rhombohedral ordered Sc0.5Al0.5N (No. 166), 16 GPa
functional: r2SCAN
unit cell dimension a: 2.979 angstrom
unit-cell parameter c: 14.49 angstrom
ρ_calc: 4.471 g/cm3
average nearest-neighbor distance: 2.073 angstrom
shortest N–neighbor distance in the first coordination shell: 2.042 angstrom
longest N bond length in the first coordination shell: 2.164 angstrom